Calculated properties

Q: What does rev-vdW-DF2 give for I–H bond scission in adsorbed HI on Mo(110) with an I precoverage of 6.2 × 10^14 cm⁻² (periodic surface cell of 1.12 square nanometres) (remark: not checked against measurements)?
A: The ΔE_r (each adsorbed species calculated separately) is -2.12 eV.

Q: What does RPBE//r2SCAN+rVV10 give for the reaction SiH2(NEt2)2 → SiH(NEt2)2* + H* (SiH2(NEt2)2 = bis(diethylamino)silane) on clean (0001) surface of ruthenium (1.57 nm² periodic slab model) (remark: not checked against measurements)?
A: The E(adsorbed products) − E(separated reactants) is -1.45 eV.